First-principles data

crystal, case, functional, remark, result
CH2CH2OH adsorbed on Mo(110) precovered with 1.7 C6H6 per nm², 1.75 nm² cell, rev-vdW-DF2, -, O-H bond length within the adsorbate 0.99 Å
"Ge(100)-(2×1), with one SH and one H on each dimer, and every SH on the same side of the row", "band of the Ge-S stretch of S bonded to Ge and Hf (mixed with the Hf-S stretch of S bonded to Ge and Hf; one mode per cell) at the reacting site after the step S-H* + HfCl4 → S-HfCl3* + HCl, 1.3 nm² cell", PBEsol, "not checked against measurements; the product may have lower forms; rough, from few k-points", "infrared intensity (per cell, summed over both in-plane directions) 31 km/mol"
"hydroxylated monoclinic (-111) HfO₂ with surface densities of 2.3 × 10¹⁴ cm⁻² terminal OH, 2.3 × 10¹⁴ cm⁻² bridging OH and 2.3 × 10¹⁴ cm⁻² H₂O", "surface Hf atom (bonded to 6 O, and to N of the adsorbate; 1.9 Å below the adsorbate-free surface's top heavy atom) beside intact adsorbed pyridine, adsorbed at a surface density of 0.76 × 10¹⁴ per cm²", r²SCAN ΔSCF on r²SCAN+rVV10 geometries, "its lab check passed, but had no case like this; its calibration, in a metal, may not carry over; less sure for a transition metal in a compound", "core-level Hf 4f7/2 binding energy (from the vacuum level of the adsorbate-free surface, calibrated to one measured line) 21.07 eV"
clean Rh(111), "ordered monolayer of the phosphonic acid C11H26NO3P (R-PO(OH)2 → RPO3H* + ½ H2, R = 11-aminoundecyl)", r²SCAN+rVV10 on rev-vdW-DF2 geometries, this kind of calculation missed its lab check, "packing density with the lowest energy per molecule (out of 3.22, 4.02 and 4.6) 4.02 molecules/nm²"